Na3CaYSe4 in No. 215 by GGA-PBEsol -> B0 36 GPa
Pt2ZnAl2 in No. 164, at 8 GPa by HSEsol -> B0 204 GPa
YLu2As3 in No. 139 by SevenNet-l3i5 (machine-learned potential) -> B0 80 GPa
ScAuGa in No. 187 by PET-MAD-S 1.6 (machine-learned potential) -> B0 97 GPa